epsilon-W2C, neutral W-site vacancy, supercell size: 27 atoms / r2SCAN meta-GGA / electronic DOS in a window of about ±0.4 eV centered on the Fermi energy: 0.450 states/eV per atom
GaAl2PAs2 [P3m1] / DFT (PBEsol) / lattice constant a: 3.964 angstrom / unit-cell parameter c: 9.700 angstrom
rhombohedral GaAlP2 [No. 160], Hg incorporated on the Al sublattice (site 2 of 2), 1 out of 8 / DFT-LDA (remark: doubtful: the moment doesn't fit the electron count, so bands are partly filled on this k-mesh) / total magnetization of the cell: 0.546 Bohr magnetons / max. atomic spin moment ms: 0.050 Bohr magnetons
B2 IrAl / r2SCAN+rVV10 (remark: doubtful) / electronic DOS in a window of about ±0.4 eV centered on the Fermi energy: 0.228 states/eV per atom